DFT results

crystal & space group & system & method & result \\
\hline
ThCu$_4$Ag & F$\bar{4}$3m, No. 216 & (311) slab & the study of adsorption in BEEF-vdW (on RPBE's structures) & standard deviation of the carbon adsorption energy over the BEEF-vdW ensemble 0.31 eV \\
NiRhSb$_2$ & Pnnm, No. 58 & (010) slab, slab: large & the study of adsorption in BEEF-vdW (on RPBE's structures) & standard deviation of the carbon adsorption energy over the BEEF-vdW ensemble 0.23 eV; BEEF-vdW ensemble standard deviation of the CH$_3$ adsorption energy 0.08 eV; standard deviation of E$_{ads}$(C) − E$_{ads}$(CH$_3$) over the BEEF-vdW ensemble 0.23 eV \\
TaPt3 & P21/m & (100) surface, slab: large & the study of adsorption in BEEF-vdW (on RPBE's structures) & standard deviation of the carbon adsorption energy over the BEEF-vdW ensemble 0.36 eV; standard deviation of the oxygen adsorption energy over the BEEF-vdW ensemble 0.22 eV; spread of the difference between the C* and O* binding energies across the BEEF-vdW ensemble 0.53 eV \\
D022 VPt3 & I4/mmm & (112) surface, slab: large & the study of adsorption in BEEF-vdW (on RPBE's structures) & standard deviation of the carbon adsorption energy over the BEEF-vdW ensemble 0.36 eV; standard deviation of the oxygen adsorption energy over the BEEF-vdW ensemble 0.22 eV; spread of the difference between the C* and O* binding energies across the BEEF-vdW ensemble 0.39 eV \\
RuIr3Zn12 & P-6m2 & (0001) surface & the study of adsorption in BEEF-vdW (on RPBE's structures) & standard deviation of the carbon adsorption energy over the BEEF-vdW ensemble 0.28 eV; BEEF-vdW ensemble standard deviation of the CH$_3$ adsorption energy 0.12 eV; standard deviation of E$_{ads}$(C) − E$_{ads}$(CH$_3$) over the BEEF-vdW ensemble 0.27 eV \\
LiIrPd$_3$Zn$_3$ & R$\bar{3}$m, No. 166 & (10$\bar{1}$1) slab & the study of adsorption in BEEF-vdW (on RPBE's structures) & standard deviation of the carbon adsorption energy over the BEEF-vdW ensemble 0.38 eV \\